Simulation summary

Formula  Symmetry  Method  Remark  Result
CaMg5Cu2  Immm  PET-MAD-S 1.6 (machine-learned potential)  -  Hill-averaged shear modulus GH 19.36 GPa; Hill Young's modulus EH 50.14 GPa; Poisson's ratio from the Hill-averaged bulk and shear moduli 0.295; longitudinal wave velocity of the polycrystalline aggregate 4.910 km s⁻¹; vt (polycrystal) 2.648 km s⁻¹; Debye temperature from elastic constants 315.5 K
Co3Pd2Pt  C2/m  EAM (force field)  -  Hill-averaged shear modulus GH 60.98 GPa; Hill Young's modulus EH 167.2 GPa; Poisson's ratio from the Hill-averaged bulk and shear moduli 0.371; longitudinal wave velocity of the polycrystalline aggregate 4.895 km s⁻¹; vt (polycrystal) 2.217 km s⁻¹; Debye temperature from elastic constants 316.1 K
Ag2NiZn5  I4/mmm  MACE-MPA-0 (machine-learned potential)  doubtful: it relaxed to a cell whose proportions differ from the given one's by over 8%  Hill-averaged shear modulus GH 31.89 GPa; Hill Young's modulus EH 85.74 GPa; elastic stiffness c11 129.7 GPa; elastic stiffness c12 73.16 GPa; elastic stiffness c13 82.50 GPa; elastic stiffness c33 97.95 GPa
Zr4C2NO  Cmmm  SevenNet-0 (machine-learned potential)  -  Hill-averaged shear modulus GH 103.3 GPa; Hill Young's modulus EH 269.2 GPa; maximum zone-centre phonon frequency ω_max of the modelled cell 572.0 1/cm; mixing energy relative to Zr4C3O and Zr4N3O in the Cmmm structure -23.47 meV atom⁻¹; Poisson's ratio from the Hill-averaged bulk and shear moduli 0.303; longitudinal wave velocity of the polycrystalline aggregate 7.335 km s⁻¹